Computed values

| compound | space group | case | theory | remark | result |
|---|---|---|---|---|---|
| rhombohedral HNiOCl | R3m | (010) face, film thickness 6.5 Å | r²SCAN | - | ionization energy 6.71 eV |
| tetragonal ordered Zr0.75Ti0.25PtPd2 | I4/mmm | - | GGA-PBEsol | doubtful: the average over energy may be far from the value at the Fermi level itself, and can even change the other way | density of states within about 0.4 eV of the Fermi level 0.509 states/eV per atom |
| tetragonal K3CrO8 | I-42m | cesium incorporated on the potassium sublattice (12-fold site), 1 of 6 replaced | v2-sregTM | - | net spin moment of the cell 1.986 μB; largest spin moment on one atom 1.133 μB |
| SnGe4S3Te2 | R3m | - | GGA-PBEsol | - | volume 22.9 Å³/atom |
| monoclinic Al2V2O7 | C2/c | (001) face, film thickness 4.8 Å | HISS | - | net magnetic moment 0.18 μB/atom |
| HfPdZn4 | P6/mmm | - | r2SCAN+D3(BJ)+SOC | - | density of states within about 0.4 eV of the Fermi level 0.314 states/eV per atom |
| monoclinic KTlS | P21/m | (100) face, film thickness 5.6 Å | HSE | - | calculated band gap 2.24 eV |
| NbNi2Al | P4/mmm | (110) surface, 17.6 Å film | DFT-LDA | doubtful: it includes the strain energy of another functional's geometry | surface energy 2.31 J/m2 |
| U3O8 | Cmmm | (100) surface, 6.9 Å film | r²SCAN | - | largest spin moment on one atom 0.853 μB |
| Y2SnN | P63/mmc | O substituting for N, 1 in 8 | GGA-PBEsol | - | density of states within about 0.4 eV of the Fermi level 0.350 states/eV per atom |
| monoclinic In3GaAl3P7 | Cm | neutral missing phosphorus atom (site 1 of 7), supercell size: 42 atoms | GGA-PBEsol | doubtful: the moment doesn't fit the electron count, so bands are partly filled on this k-mesh | net spin moment of the cell 0.875 μB; largest spin moment on one atom 0.072 μB |
| tetragonal Nb14VSn | P4/mmm | neutral missing niobium atom (site 2 of 5), 32-site supercell, all Δμ = 0 relative to the elemental phases | optB88-vdW | doubtful: it includes the strain energy of another functional's geometry | formation energy 2.12 eV |
| monoclinic CaOBr | C2/m | ultrathin sheet, 2-layer-thick film | mBEEF | - | electron affinity 4.18 eV |
| monoclinic ordered ZnS0.5Se0.25Te0.25 | Pm | arsenic incorporated on the sulfur sublattice (site 1 of 2), 1-in-8 substitution, -2.4% biaxial epitaxial strain on (001), i.e. {10-10} referred to the hexagonal parent cell | HSE | - | calculated widest gap near the Fermi level 1.809 eV; calculated gap between filled and empty levels 0.000 eV |
| tetragonal Hf2PdCu2 | P4/mbm | (100) face, film thickness 13.6 Å | HSE | - | work function 3.68 eV |
| Ca2Pt4Al3Si | P-4m2 | neutral Al-on-Pt antisite (site 1 of 3), 30-atom cell, from the pure elements | GGA-PBEsol | - | formation energy 1.62 eV |
| monoclinic ordered Ba0.5Sr0.25Ca0.25S | P2/m | - | AM05 | doubtful: it includes the strain energy of another functional's geometry | formation energy -2.04 eV/atom |
| rock-salt cadmium(II) telluride | Fm-3m | - | rMS-RPBEl | - | density of states within about 0.4 eV of the Fermi level 0.493 states/eV per atom |
| Co2AuCuN | P4/mmm | - | r²SCAN | - | calculated band gap 0.00 eV |
| tetragonal MgVRu2 | P4/mmm | neutral missing ruthenium atom, supercell size: 32 atoms | TASK | - | density of states within about 0.4 eV of the Fermi level 0.612 states/eV per atom |
| SiAs (silicon monoarsenide) | - | neutral missing silicon atom (site 2 of 3) in a sheet, supercell size: 36 atoms | HISS+SOC | - | ionization energy 5.60 eV |
| cubic Na3NbSe4 | I-43m | (001) face, film thickness 14.7 Å | r²SCAN | - | electron affinity 4.35 eV |
| orthorhombic ordered Mg0.25Cd0.75Se0.5Te0.5 | Cmm2 | phosphorus incorporated on the tellurium sublattice, 1 of 8 replaced | r²SCAN | - | lattice constant a 8.861 Å; lattice constant b 8.867 Å; lattice constant c 6.263 Å; mean distance from the doped site to its 4 nearest neighbours 2.504 Å; change in volume per atom -2.052 % |
| tetragonal Zr2PtNi3Si4 | P-4m2 | neutral zirconium on the silicon site (site 2 of 3), supercell size: 40 atoms | r²SCAN | - | mean outward shift of the defect site's first shell of neighbours 0.151 Å; largest shift of a host atom 0.153 Å |
| orthorhombic CuFeCoGe2 | Pmma | lithium incorporated on the copper sublattice, doped with 25% lithium | DFT-LDA | - | density of states within about 0.4 eV of the Fermi level 0.654 states/eV per atom |
| trigonal ScPtZn | P31m | neutral carbon interstitial, supercell size: 27 atoms | GGA-PBEsol | - | density of states within about 0.4 eV of the Fermi level 0.592 states/eV per atom |
| monoclinic Pb4SnS4Se | Cm | neutral native sulfur interstitial, 30-site supercell, all Δμ = 0 relative to the elemental phases | r2SCAN+SOC | doubtful: it includes the strain energy of another functional's geometry | formation energy 1.20 eV |
| tetragonal CaTi2Ir3 | P4/mmm | neutral native calcium interstitial, supercell size: 54 atoms | GGA-PBEsol | doubtful | density of states within about 0.4 eV of the Fermi level 0.553 states/eV per atom |
| chalcopyrite CuBSe2 | I-42d | (110) face, film thickness 7.4 Å | DFT-LDA | - | calculated smallest direct gap 1.270 eV |
| Na2MgSnSe4 | I-4 | Cd substituting for Na (site 1 of 2), 1 in 8 | HSE | - | calculated widest gap near the Fermi level 2.406 eV; calculated gap between filled and empty levels 0.000 eV |
| Hf3MoRu2 | - | (110) film, about 11 Å thick, with Fe for the outermost Ru | HSE | doubtful | work function 4.24 eV |
| trigonal CoNi3Cu2 | P-3m1 | - | r²SCAN | - | lowest optical phonon at the zone centre (negative if imaginary) 109.1 cm⁻¹ |